Computed values

transition-state theory on optB88-vdW//r2SCAN+rVV10 predicts that the reaction [C4H12NSi]* + Ru(cymene)(chd) → [C4H12NSi]Ru(cymene)* + chd (Ru(cymene)(chd) = (1,3-cyclohexadiene)(p-cymene)ruthenium) at a full inhibitor layer of bis(dimethylamino)dimethylsilane (bound by SiMe2(NMe2)2 + H* → SiC4H12N* + C2H7N; 2.1 per nm²) on amorphous SiO2 with 4.1 OH per nm² (1.45 nm² cell, gas at 10 Pa) (remark: not checked against measurements; a spectator ligand has slipped on or left its metal; no saddle was found; one patch of a glass that a learned potential made; the products lie above the transition state; the slab has a lower form; with estimated vibrations) has a log10 of the net turnover frequency in s⁻¹ at 150 °C, neglecting competing reactions of -28.1, a log10 of the net turnover frequency in s⁻¹ at 250 °C, neglecting competing reactions of -22.7 and a log10 of the net turnover frequency in s⁻¹ at 350 °C, neglecting competing reactions of -19.1.
transition-state theory on r2SCAN+rVV10 predicts that the reaction [C5H4N]* + HfCl4 → Cl* + [C5H4N]HfCl3* at a full inhibitor layer of pyridine (bound by pyridine → C5H4N* + ½ H2; 4.6 per nm²) on pristine Mo(110) (cell footprint 1.54 nm², gas pressure set to 10 Pa) (remark: not checked against measurements; with estimated vibrations) has an activation energy of the reaction from the adsorbed state, from the local Arrhenius slope at 250 °C of 0.70 eV, a log10(A / s⁻¹) for the reaction from the adsorbed state at 250 °C of 13.1, a base-10 logarithm of the unimolecular rate constant from the adsorbed state in s⁻¹ at 250 °C of 6.3, a common logarithm of the rate coefficient for the reverse process (per second) at 250 °C of 4.0 and a log10 of the forward rate per site in s⁻¹ at 250 °C, ignoring the reverse reaction of -3.1.
ωB97M-V/C-PCM//B3LYP-D4 gives the aqueous cleavage of the Si-N bond of Si(NH2)2F-NHSiH3 (a cluster model of silicon nitride) by water (helped by HF) (3 further explicit waters, etchant at 1 mol/L, an alternative to the lowest path found, associative path) (remark: this method missed its lab check; ωB97M-V's Si-N barriers are far below those from measured etch rates) a largest free energy barrier at 25 °C measured from the reactants or any preceding minimum of 41.4 kJ mol⁻¹.
r2SCAN+rVV10 predicts that layered hexagonal (held flat) GaN with Sc on 33.3% of the cation sites, with the dopants filling adjacent basal planes in turn (stress-free, Ga32Sc16N48 cell) (remark: not checked against measurements) has a relative energy with respect to the wurtzite phase of 225.5 meV per formula unit.
GGA-PBEsol predicts that the band of the symmetric Si-H stretch of SiH3 bonded to Si (one mode per cell) at the reacting site after the step SiH4(g) → SiH3* + H* (at the two atoms of one dimer (bare Si and bare Si)) on clean Si0.75Ge0.25(001)-2×1 (cell area 2.4 nm²) (remark: the product may have lower forms) has a harmonic vibrational frequency of 2124 cm-1.
binary-encounter-Bethe (BEB) theory on Hartree-Fock orbitals with an ωB97M-V threshold predicts that gaseous SiF3(OEt) (name: ethoxytrifluorosilane) (remark: not checked against measurements) has a Maxwellian electron-impact ionization rate coefficient at Te = 2 eV of 5.3e-17 m³/s, a Maxwellian electron-impact ionization rate coefficient at Te = 3 eV of 6.7e-16 m³/s, a Maxwellian electron-impact ionization rate coefficient at Te = 5 eV of 6.6e-15 m³/s and a Maxwellian electron-impact ionization rate coefficient at Te = 10 eV of 4.9e-14 m³/s.
r2SCAN+rVV10 gives the reaction ZrCl4 → ZrCl3* + Cl* at a full inhibitor layer of butanethiol (bound by BuSH → C4H9S* + ½ H2; 5.6 per nm²), less one molecule per cell, on clean TiN (100) facet (1.78 nm² supercell) (remark: not checked against measurements; an unconfirmed saddle; the inhibitors move aside, over an unknown barrier; the reference layer relaxed to a lower form) a saddle-point energy relative to the isolated reactants of 0.72 eV and a shift of the transition-state energy by the inhibitor, inhibited less uninhibited surface, each at its best site of 3.09 eV.
r²SCAN predicts that an O atom (bonded to 2 In and 2 Zn; 3.57 Å from the defect) at interstitial H (charge -1; as H on metal; nearest metals Ga at 1.6 Å, Zn at 2.1 Å, In at 3.1 Å, Zn at 3.2 Å and In at 3.3 Å) in a-In–Ga–Zn–O with cation ratio In:Ga:Zn = 3:1:2 (remark: such values missed their lab check; a learned potential made the glass; usually not the lowest form at this charge; includes a lasting rearrangement of the glass) has a ¹⁷O quadrupole coupling C_Q (eQV_zz/h) of 2.64 MHz and a quadrupole asymmetry parameter η of 0.83.